Q: What does LAK on r2SCAN geometries give for an O atom (bonded to 2 In and 1 Ga; 2.50 Å from the defect) at interstitial H (charge -1; as a hydroxyl; nearest metals Zn at 2.4 Å, Ga at 2.4 Å, Zn at 2.7 Å, In at 3.1 Å and In at 3.3 Å) in amorphous InGaZnO$_4$ (remark: such values missed their lab check; a learned potential made the glass; metals trap two of the electrons, and in HSE06 such forms are almost never as stable as charge +1; includes a lasting rearrangement of the glass)?
A: The ¹⁷O quadrupole coupling constant (C_Q) is 3.95 MHz.